First-principles data

Calculations on a vacant antimony site (Va_{Sb}) in ordered Sb2Se1.5S1.5 (#26) (site 2b at 0.5 0.42 0.94) with HSE (remark: further charges may be stable) yield a transition level above valence band (+1/-3) of 0.73 eV and a transition level below conduction band (+1/-3) of 0.76 eV.
With r²SCAN with HSE06 band edges, we obtain for a chlorine-on-oxygen substitution (Cl_{O}) in wolframite TaInO4 (site 4g at 0.24 0.12 0.6) a transition level above valence band (+1/0) of 4.52 eV and a transition level below conduction band (+1/0) of 0.78 eV.
With r²SCAN with HSE06 band edges, we obtain for a vacant tantalum site (Va_{Ta}) in hexagonal perovskite Ta4Ba5O15 (site 2d at 1/3 2/3 0.9) (remark: further charges may be stable) a transition level above valence band (+1/0) of 0.69 eV, a transition level below conduction band (+1/0) of 3.84 eV, a transition level above valence band (0/-2) of 1.38 eV, a transition level below conduction band (0/-2) of 3.15 eV, a transition level above valence band (-2/-5) of 1.43 eV and a transition level below conduction band (-2/-5) of 3.10 eV.
Calculations on Te on Cd's site in HgCd2Te3 (Cmc21) with r²SCAN+rVV10 with HSE06 band edges yield a transition level above valence band (+2/+1) of 0.12 eV, a transition level below conduction band (+2/+1) of 0.94 eV, a transition level above valence band (+1/0) of 0.20 eV, a transition level below conduction band (+1/0) of 0.86 eV, a transition level above valence band (0/-2) of 1.01 eV and a transition level below conduction band (0/-2) of 0.05 eV.
Calculations on a vacant tellurium site (Va_{Te}) in wurtzite CdTe with HSE yield a transition level above valence band (+2/0) of 0.99 eV and a transition level below conduction band (+2/0) of 0.62 eV.
With HSE, we obtain for Ga vacancy in Ag2GaBSe4 (I-4) a transition level above valence band (-2/-3) of 1.14 eV and a transition level below conduction band (-2/-3) of 0.79 eV.
With r²SCAN with HSE06 band edges, we obtain for an aluminum-on-silicon substitution (Al_{Si}) in Ca6K2Si4O15 (#13) (site 4g at 0.22 0.21 0.24) a transition level above valence band (0/-1) of 1.29 eV and a transition level below conduction band (0/-1) of 5.37 eV.
With r²SCAN with HSE06 band edges, we obtain for magnesium on the silicon site (Mg_{Si}) in wadsleyite (Mg2SiO4) (#74) (remark: further charges may be stable) a transition level above valence band (-1/-2) of 2.84 eV and a transition level below conduction band (-1/-2) of 3.79 eV.
Calculations on the hydrogen interstitial adjacent to a sulfur-on-oxygen substitution (H_{i}–S_{O}) in beta-Ga2O3 (#12) with r²SCAN yield a transition level above valence band (+3/+1) of 0.37 eV.
Calculations on a carbon-on-antimony substitution (C_{Sb}) in half-Heusler PtYSb with r²SCAN with HSE06 band edges yield a transition level above valence band (0/-1) of 0.01 eV and a transition level below conduction band (0/-1) of 0.78 eV.
With r²SCAN, we obtain for a tungsten-on-hafnium substitution adjacent to a sulfur-on-oxygen substitution (W_{Hf}–S_{O}) in monoclinic HfO2 (#14) (remark: some electrons of S_O–W_Hf(-3) may be the host's own; some electrons of S_O–W_Hf(-4) may be the host's own; a level of S_O–W_Hf may be missing) a transition level above valence band (-3/-4) of 4.67 eV.
With HSE, we obtain for N on S's site in 1T-TiS2 (P-3m1) a transition level above valence band (0/-1) of 0.00 eV and a transition level below conduction band (0/-1) of 0.62 eV.
With DD-RSH-CAM, we obtain for a vacant oxygen site (Va_{O}) in tetragonal Er2Ge2O7 (site 8b at 0.03 0.08 0.87) (remark: further charges may be stable; 4f levels left out) a transition level above valence band (+2/0) of 4.29 eV and a transition level below conduction band (+2/0) of 3.26 eV.
Calculations on interstitial H in zinc-blende BeS (F-43m) with HSE yield a transition level above valence band (+1/-1) of 2.42 eV and a transition level below conduction band (+1/-1) of 1.68 eV.
Calculations on an iron-on-beryllium substitution (Fe_{Be}) in wurtzite BeTe with HSE yield a transition level above valence band (0/-1) of 1.77 eV and a transition level below conduction band (0/-1) of 1.14 eV.
In the lab, CdS (P63mc) shows a defect level above the valence band of 120 meV (for P, acceptor, shallower of two listed levels). Calculations on a phosphorus-on-sulfur substitution (P_{S}) in zincblende CdS with r²SCAN with HSE06 band edges yield a transition level above valence band (+2/+1) of 0.34 eV, a transition level below conduction band (+2/+1) of 1.77 eV, a transition level above valence band (0/-1) of 0.97 eV and a transition level below conduction band (0/-1) of 1.14 eV.
With r²SCAN with HSE06 band edges, we obtain for an oxygen-on-antimony substitution (O_{Sb}) in AlPd2Hf2Sb (#122) (remark: further charges may be stable) a transition level above valence band (0/-1) of 0.24 eV and a transition level below conduction band (0/-1) of 0.45 eV.
With r²SCAN with HSE06 band edges, we obtain for Li on Ca's site in Sr2CaMoO6 (P21/c) a transition level above valence band (+1/0) of 0.93 eV, a transition level below conduction band (+1/0) of 2.85 eV, a transition level above valence band (0/-1) of 1.13 eV and a transition level below conduction band (0/-1) of 2.65 eV.
Calculations on the hydrogen interstitial (H_{i}) in TaZn2N3 (#36) with DD-RSH-CAM yield a transition level above valence band (+1/-1) of 3.17 eV and a transition level below conduction band (+1/-1) of 0.88 eV.
Calculations on a silicon-on-arsenic substitution (Si_{As}) in Li2KAsSe4 (#121) with r²SCAN+rVV10 with HSE06 band edges (remark: further charges may be stable) yield a transition level above valence band (0/-1) of 0.91 eV and a transition level below conduction band (0/-1) of 0.89 eV.
Calculations on a vacant bismuth site (Va_{Bi}) in InBiTeS2 (#11) with HSE yield a transition level above valence band (-1/-3) of 0.93 eV and a transition level below conduction band (-1/-3) of 0.68 eV.
With r²SCAN with HSE06 band edges, we obtain for a europium-on-yttrium substitution (Eu_{Y}) in alpha-YSF a transition level above valence band (0/-1) of 1.53 eV and a transition level below conduction band (0/-1) of 0.75 eV.
With r²SCAN+rVV10 with HSE06 band edges, we obtain for a vacant cadmium site (Va_{Cd}) in Cd2Mg2Te3Se (#5) (remark: further charges may be stable) a transition level above valence band (-1/-2) of 1.27 eV and a transition level below conduction band (-1/-2) of 1.06 eV.
Calculations on a sulfur-on-oxygen substitution (S_{O}) in C4H4CaO6 (#15) (site 8f at 0.1 0.46 0.8) with HSE yield a transition level above valence band (+1/0) of 1.14 eV and a transition level below conduction band (+1/0) of 5.17 eV.